Computed values

HSE06 hybrid DFT gives the (100) surface of RuCoNi [C2/m] (15.7 Å film) a density of states within about 0.2 eV of the Fermi level of 0.343 states/eV per atom, a spin polarisation near the Fermi level of -12.87 % and a largest spin moment on one atom of 2.160 μB. r2SCAN meta-GGA predicts that ZrNiSi2 [No. 63] has a density of states within about 0.2 eV of the Fermi level of 0.185 states/eV per atom. BEEF-vdW gives the (110) surface of SrMoF6 [I4/m] (13.0 Å film) (remark: doubtful: the average over energy may be far from the value at the Fermi level itself, and can even change the other way) a density of states within about 0.2 eV of the Fermi level of 1.129 states/eV per atom. r2SCAN meta-GGA gives the (100) surface of ZrTi2In5 [I4/mmm] (4.3 Å film) a density of states within about 0.2 eV of the Fermi level of 1.268 states/eV per atom. DFT (PBEsol) predicts that ScInSe2 [No. 160] has a density of states within about 0.2 eV of the Fermi level of 0.079 states/eV per atom. HSE06 hybrid DFT gives the (110) Ti3Nb2C2N3 surface [No. 139] (8.6 Å thick film) a density of states within about 0.2 eV of the Fermi level of 0.309 states/eV per atom. r2SCAN meta-GGA predicts that the (001) surface of Fe4Pd4Ni [I4/mmm] (7.2 Å film) has a density of states within about 0.2 eV of the Fermi level of 0.818 states/eV per atom and a largest spin moment on one atom of 3.227 μB. MVS predicts that Mg3La4Ge [No. 123] has a density of states within about 0.2 eV of the Fermi level of 0.838 states/eV per atom. DFT (PBEsol) predicts that the (11-20) Ti4CuAl3 surface [No. 160] (5.7 Å thick film) (remark: doubtful: the cells may differ in a second way, such as a distortion that only some of them made, so their differences needn't come from the stated change) has a density of states within about 0.2 eV of the Fermi level of 0.905 states/eV per atom. r2SCAN meta-GGA gives the (110) Mn3Co surface [No. 225] (4.0 Å thick film) a density of states within about 0.2 eV of the Fermi level of 0.794 states/eV per atom, a spin polarisation near the Fermi level of -48.67 % and a largest spin moment on one atom of 4.110 μB. r2SCAN+SOC predicts that the (010) NbPtSi surface [No. 62] (3.8 Å thick film) has a density of states within about 0.2 eV of the Fermi level of 0.693 states/eV per atom. r2SCAN meta-GGA gives the (110) Bi2Pd surface [No. 225] (7.2 Å thick film) a density of states within about 0.2 eV of the Fermi level of 0.427 states/eV per atom. r2SCAN meta-GGA gives V4Ru3Co [P4/mmm] a density of states within about 0.2 eV of the Fermi level of 0.954 states/eV per atom, a spin polarisation near the Fermi level of 70.61 % and a largest spin moment on one atom of 1.504 μB. DFT (PBEsol) gives the (010) MoPAs surface [No. 36] (22.9 Å thick film) a density of states within about 0.2 eV of the Fermi level of 0.271 states/eV per atom. HSE06 hybrid DFT predicts that the (010) V4NiGa surface [No. 65] (6.2 Å thick film) has a density of states within about 0.2 eV of the Fermi level of 0.996 states/eV per atom. HSE06 hybrid DFT gives a film with its surfaces parallel to the (110) planes of ZrNi2Ga (~8 Å thick, outermost Ga replaced by Ge) a density of states within about 0.2 eV of the Fermi level of 0.456 states/eV per atom. r2SCAN meta-GGA gives the (311) copper germanide surface [No. 221] (11.0 Å thick film) a density of states within about 0.2 eV of the Fermi level of 0.328 states/eV per atom. DFT (PBEsol) gives the (10-10) surface of Nb2IrAl3 [P63/mmc] (8.9 Å film) a density of states within about 0.2 eV of the Fermi level of 0.504 states/eV per atom. r2SCAN meta-GGA predicts that Cu3Si2 [No. 166] has a density of states within about 0.2 eV of the Fermi level of 0.239 states/eV per atom. rVV10 gives Mg2Ag3In [No. 164] a density of states within about 0.2 eV of the Fermi level of 0.240 states/eV per atom. HSE06 hybrid DFT gives the (100) Pd8SnAs2 surface [No. 2] (4.5 Å thick film) a density of states within about 0.2 eV of the Fermi level of 0.242 states/eV per atom. DFT-LDA gives a film with its surfaces parallel to the (11-20) planes of Y2AsSb (thickness: approx. 8 Å, indexing: ordered cell) a density of states within about 0.2 eV of the Fermi level of 0.153 states/eV per atom. r2SCAN meta-GGA predicts that the (100) MoIr2Co surface [No. 139] (5.7 Å thick film) has a density of states within about 0.2 eV of the Fermi level of 1.098 states/eV per atom, a spin polarisation near the Fermi level of 0.05 % and a largest spin moment on one atom of 2.066 μB. r2SCAN meta-GGA gives the (100) Au4GaSnSb2 surface [No. 139] (5.6 Å thick film) (remark: doubtful) a density of states within about 0.2 eV of the Fermi level of 0.520 states/eV per atom. GAM gives the (100) LaSc2Al2 surface [No. 127] (4.3 Å thick film) a density of states within about 0.2 eV of the Fermi level of 1.734 states/eV per atom. AM05 gives the (010) TaCo surface [No. 63] (4.1 Å thick film) a density of states within about 0.2 eV of the Fermi level of 1.463 states/eV per atom. HISS predicts that Ru4RhAl5 [No. 83] has a density of states within about 0.2 eV of the Fermi level of 0.371 states/eV per atom. r2SCAN meta-GGA predicts that a film with its surfaces parallel to the (110) planes of CaScZnGa (≈7-Å-thick layer) has a density of states within about 0.2 eV of the Fermi level of 0.564 states/eV per atom. MGGAC predicts that the (10-10) In3Sb2 surface [No. 164] (8.5 Å thick film) has a density of states within about 0.2 eV of the Fermi level of 0.366 states/eV per atom. r2SCAN meta-GGA gives MgMo2Si2 [No. 127] a density of states within about 0.2 eV of the Fermi level of 0.148 states/eV per atom. r2SCAN+SOC predicts that the (101) surface of Ti4IrRh [P4/mmm] (5.8 Å film) has a density of states within about 0.2 eV of the Fermi level of 0.978 states/eV per atom. r2SCAN+D3(BJ) gives VRh3 [Pm-3m] a density of states within about 0.2 eV of the Fermi level of 0.553 states/eV per atom and a mean Fermi velocity of 5.120 10⁵ m/s.